crystal	space group	case	method	remark	result
triclinic AuI4KO12	P1	-	SG4	-	calculated largest gap near EF 2.235 eV; calculated E_LUMO − E_HOMO 2.235 eV
trigonal InSiTe3	P-31m	Sn dopant on an In site (Sn_In), site fraction 1/6	r2SCAN+D3(BJ)	-	energy of substitution 0.65 eV
Zr2WMoC4	P2/m	-	SOGGA	-	average DOS within approximately ±0.4 eV of the Fermi level 0.315 states/eV per atom
tetragonal P4SY5(110) slab	I4/m	12.5 Å thick	r2SCAN meta-GGA	-	work function φ 3.30 eV
tetragonal Mg2Pd8Zn	P4/mmm	Li dopant on a Pd site (Li_Pd) (site 1 of 3), site fraction 1/32	HSE06 hybrid DFT	-	average DOS within approximately ±0.4 eV of the Fermi level 0.431 states/eV per atom
trigonal ordered ZnSe0.125Te0.875	P3m1	neutral Zn vacancy (V_Zn) (site 3 of 8), supercell of 48 atoms	N12	doubtful: the moment doesn't fit the electron count, so bands are partly filled on this k-mesh	total magnetic moment per cell 1.105 μB; largest single-site spin moment (m_max) 0.154 μB
monoclinic ordered In0.6Al0.4P	C2/m	Si dopant on an Al site (Si_Al), site fraction 1/6	r2SCAN+rVV10	doubtful: the cells may differ in a second way, such as a distortion that only some of them made, so their differences needn't come from the stated change	average DOS within approximately ±0.4 eV of the Fermi level 0.243 states/eV per atom
NbGa	I41/amd	-	PET-OMAD-S (machine-learned potential)	-	min. optical phonon freq. at Γ (imag. as negative) 60.09 cm-1